A neutral Zn<sub>Ni</sub> center (next to 8 Fe and 4 Ni) in Fe<sub>2</sub>Ni<sub>3</sub>Zn (Pmmm, no. 47) (supercell of 36 atoms) was studied in GGA-PBEsol, where its average nearest-neighbor outward relaxation at the defect site equals 0.028 Å and its greatest distance moved by any host atom equals 0.038 Å.

CdHgSSe (R3m, no. 160) was studied in GGA-PBE, where its lattice constant a equals 4.318 Å, its cell parameter along the c axis equals 21.11 Å, its theoretical density equals 6.197 g/cm³, its ⟨d<sub>NN</sub>⟩ equals 2.607 Å and its closest atom–atom distance equals 2.570 Å.

As measured, S2Sn (P-3m1) has an electron affinity of 4.2 eV. Within PBE+D3(BJ), a two-dimensional structure of 2H-S<sub>2</sub>Sn (P-3m1, no. 164) (3 layers thick) is found to have an E<sub>vac</sub> − E<sub>CBM</sub> of 5.18 eV.

The (100) facet of HfO<sub>4</sub>Zr (I-4m2, no. 119) (t<sub>film</sub> = 6.0 Å) was studied in GGA-PBE, where its surface energy equals 0.94 J/m^2.

FeSbV (F-43m, no. 216) was studied in GGA-PBEsol, where its longitudinal acoustic velocity (polycrystalline average) equals 5.712 km s⁻¹, its transverse elastic wave velocity in the polycrystal equals 2.816 km s⁻¹ and its Debye characteristic temperature from elastic data equals 376.7 K.

Within r²SCAN, Ge<sub>3</sub>N<sub>8</sub>Si<sub>2</sub>Sn (Pm, no. 6) is found to have a lattice constant a of 7.983 Å, a lattice constant b of 3.072 Å and a cell parameter along the c axis of 8.068 Å.

Within GGA-PBE, K2ReICl5 (I4mm) is found to have an average volume per atom of 30.9 Å³ per atom.

Within MACE-MPA-0 (machine-learned potential), a Hf<sub>Ta</sub> center in Ge<sub>2</sub>Si<sub>2</sub>TaTi (C2, no. 5) (1 of 6 replaced) is found to have a ΔE<sub>sub</sub> of -0.16 eV.

Co<sub>3</sub>Ni<sub>2</sub>Ru (Pmmm, no. 47) was studied in GGA-PBEsol, where its average volume per atom equals 10.9 Å³ per atom.

Within GGA-PBEsol, an O<sub>N</sub> center in gamma-Ge<sub>3</sub>N<sub>4</sub> (1 of 16 replaced) is found to have a ΔE<sub>sub</sub> of -1.18 eV.

Within LDA, the (11-20) facet of wurtzite AlP (t<sub>film</sub> = 7.8 Å) is found to have an E<sub>vac</sub> − E<sub>CBM</sub> of 3.97 eV.

The (100) surface of WHfO4 (Pmmm) (7.6 Å film) was studied in GGA-PBEsol, where its DOS near E<sub>F</sub> (about ±0.2 eV) equals 0.278 states/eV per atom.

The (100) surface of Cs2LiVS4 (Fddd) (5.8 Å film) was studied in GGA-PBE, where its E<sub>vac</sub> − E<sub>CBM</sub> equals 3.31 eV.

Within GGA-PBE, the (11-20) surface of LaScH4 (R-3m) (3.7 Å film) is found to have a DOS near E<sub>F</sub> (about ±0.2 eV) of 0.425 states/eV per atom.

The (001) facet of MgO (Fm-3m, no. 225) (t<sub>film</sub> = 8.4 Å) was studied in GGA-PBEsol, where its ⟨d<sub>NN</sub>⟩ equals 2.097 Å, its slab thickness d between the centres of the outermost atoms equals 6.371 Å and its closest atom–atom distance equals 2.088 Å.

A neutral Ge vacancy (3-fold site) in SnSi5C4Ge2 (P3m1) (48-atom cell) was studied in r²SCAN, where its DOS near E<sub>F</sub> (about ±0.4 eV) equals 0.115 states/eV per atom.

Within GGA-PBE, Fe<sub>2</sub>Ni<sub>9</sub>Pt (P-3m1, no. 164) is found to have a lattice constant a of 5.076 Å, a cell parameter along the c axis of 6.198 Å, a theoretical density of 10.03 g/cm³, a ⟨d<sub>NN</sub>⟩ of 2.495 Å and a closest atom–atom distance of 2.474 Å.

Within GGA-PBEsol, Ru2CoNi (Pmmm) is found to have a lattice constant a of 2.569 Å, a lattice constant b of 3.605 Å, a cell parameter along the c axis of 5.128 Å, a theoretical density of 11.18 g/cm³, a ⟨d<sub>NN</sub>⟩ of 2.551 Å and a closest atom–atom distance of 2.545 Å.

Within PET-MAD-S 1.6 (machine-learned potential), Rb6ClBr5 (C2/m) is found to have an average volume per atom of 34.7 Å³ per atom.

As measured, O2Si (phase not stated) has an electron affinity of 0.9 eV. Within LDA, the (001) facet of low cristobalite (O<sub>2</sub>Si) (t<sub>film</sub> = 7.0 Å) is found to have an E<sub>vac</sub> − E<sub>CBM</sub> of 4.09 eV.

Within GGA-PBEsol, CsF<sub>4</sub>V (P-62m, no. 189) is found to have a formation energy from the elements of -2.90 eV per atom.

Within GGA-PBEsol, a Ga<sub>In</sub> center (7-fold site) in Cd<sub>3</sub>In<sub>2</sub>O<sub>8</sub>Sn (P1, no. 1) (1 of 4 replaced) is found to have a lattice constant a of 3.391 Å, a lattice constant b of 6.386 Å, a cell parameter along the c axis of 9.222 Å, a doped-site bond distance d<sub>avg</sub>, averaged over the 7 nearest neighbours of 2.324 Å and a change in average atomic volume of -2.614 %.

Within vdW-DF-cx, a Cu<sub>Ge</sub> center in Co<sub>3</sub>GeNiSi<sub>3</sub> (R3, no. 146) (1 of 4 replaced) is found to have a DOS near E<sub>F</sub> (about ±0.4 eV) of 0.336 states/eV per atom.

As measured, AlN (P63mc) has an ionisation energy of 9.5 eV (air-exposed epitaxial film, unchanged after sputter and anneal, synchrotron ARUPS). The (10-10) surface of layered hexagonal AlN (P63/mmc) (14.3 Å film) was studied in HSE06@PBE, where its valence band maximum below the vacuum level equals 5.43 eV.